Computed values

A film with its surfaces parallel to the (111) planes of Cu (about 8 Å thick) was studied in PBE, where its cell parameter a equals 2.568 Å, its avg. NN distance r_NN equals 2.547 Å and its z_max − z_min of the atomic positions equals 6.216 Å.